DFT results

compound  case  method  remark  result
a-In-Zn-O (cation ratio In:Zn = 1:5)  12 In atoms, quenched, defect-free, sample ID 6  r2SCAN with semicore states  such values missed their lab check, which had only other elements; a learned potential made the glass  mean size of the quadrupole coupling C_Q of ¹¹⁵In (over all) 209 MHz; mean size of the quadrupole coupling C_Q of ¹¹⁵In (over the 5 bonded to 5 O) 203 MHz; mean size of the quadrupole coupling C_Q of ¹¹⁵In (over the 6 bonded to 6 O) 205 MHz
amorphous In-Ga-Zn oxide (In:Ga:Zn = 10:1:1)  defect-free  r2SCAN meta-GGA  such values missed their lab check, which had only other elements; a learned potential made the glass  mean size of the quadrupole coupling C_Q of ¹¹⁵In (mean over 7 quenched samples) 201 MHz; mean size of the quadrupole coupling C_Q of ¹¹⁵In (lowest of 7 quenched samples) 191 MHz; mean size of the quadrupole coupling C_Q of ¹¹⁵In (highest of 7 quenched samples) 213 MHz; scatter (1σ) of the mean size of the quadrupole coupling C_Q of ¹¹⁵In (over 7 quenched samples) 8 MHz
a-In-Zn-O (cation ratio In:Zn = 5:1)  no defects  LAK on r2SCAN geometries  such values missed their lab check, which had only other elements; a learned potential made the glass  mean size of the quadrupole coupling C_Q of ¹¹⁵In (mean over 7 quenched samples) 201 MHz; mean size of the quadrupole coupling C_Q of ¹¹⁵In (lowest of 7 quenched samples) 186 MHz; mean size of the quadrupole coupling C_Q of ¹¹⁵In (highest of 7 quenched samples) 208 MHz; scatter (1σ) of the mean size of the quadrupole coupling C_Q of ¹¹⁵In (over 7 quenched samples) 8 MHz
amorphous In-Zn oxide (In:Zn = 2:1)  48 In atoms, defect-free, quenched sample 5  r2SCAN with semicore states  such values missed their lab check, which had only other elements; a learned potential made the glass  mean size of the quadrupole coupling C_Q of ¹¹⁵In (over all) 203 MHz; mean size of the quadrupole coupling C_Q of ¹¹⁵In (over the 21 bonded to 5 O) 222 MHz; mean size of the quadrupole coupling C_Q of ¹¹⁵In (over the 26 bonded to 6 O) 179 MHz
amorphous In-Ga-Zn oxide (In:Ga:Zn = 1:3:6)  7 In atoms, defect-free, quenched sample 6  r2SCAN with semicore states  such values missed their lab check, which had only other elements; a learned potential made the glass  mean size of the quadrupole coupling C_Q of ¹¹⁵In (over all) 191 MHz; mean size of the quadrupole coupling C_Q of ¹¹⁵In (over the 4 bonded to 5 O) 213 MHz; mean size of the quadrupole coupling C_Q of ¹¹⁵In (over the 3 bonded to 6 O) 161 MHz
amorphous InGaZnO4 (cooled at 3 K/ps)  24 In atoms, defect-free, quenched sample 6  r2SCAN with semicore states  such values missed their lab check, which had only other elements; a learned potential made the glass  mean size of the quadrupole coupling C_Q of ¹¹⁵In (over all) 212 MHz; mean size of the quadrupole coupling C_Q of ¹¹⁵In (over the 13 bonded to 5 O) 231 MHz; mean size of the quadrupole coupling C_Q of ¹¹⁵In (over the 10 bonded to 6 O) 187 MHz